Simulation summary

[r2SCAN meta-GGA] NiPdO2 [R-3m]: volume = 10.7 Å³ per atom
[r²SCAN+D4] ScSbS3 [Pnma]: volume = 23.1 Å³ per atom
[r²SCAN+rVV10] Zn5SeS4 [I-4m2]: volume = 19.9 Å³ per atom
[r2SCAN meta-GGA] BaAuAl2Ge [I4mm]: volume = 22.5 Å³ per atom
[r2SCAN meta-GGA] ZrZnGe2 [P4/mmm]: volume = 17.3 Å³ per atom
[r²SCANh] Sr16ScRh7Ta8O48 [I4/m]: volume = 12.5 Å³ per atom
[r2SCAN meta-GGA] MnSb3 [Im-3]: volume = 25.6 Å³ per atom
[r²SCAN+U] Sr2Ca2MnFe3O12 [Pm]: volume = 11.0 Å³ per atom